Simulation summary

DD-RSH-CAM gives a substitutional Cu impurity at the Mg site (site 1 of 2) in Mg2Cd3S5 in R3m (substitution level 1/8) a calculated gap between filled and empty levels of 3.364 eV, a net spin moment of the cell of 1 μB and a largest spin moment on one atom of 0.881 μB.
SevenNet-0 (machine-learned potential) gives a substitutional Si impurity at the Ge site in La4Ge3 in I-43d (substitution level 1/12) a substitution energy of 0.4 eV.